Calculated properties

Br$_2$SSi$_2$ in C2/m / r2SCAN+rVV10 / ΔH$_f$ -0.6 eV/atom
ThPN3 in Pm-3m / hybrid DFT (HSE06) / ΔH$_f$ -0.7 eV/atom
Ag$_2$Li$_3$Sr in P6/mmm / DFT (r2SCAN) / ΔH$_f$ -0.2 eV/atom
RhTh2N2 in I4/mmm / DFT (r2SCAN) / ΔH$_f$ -1.6 eV/atom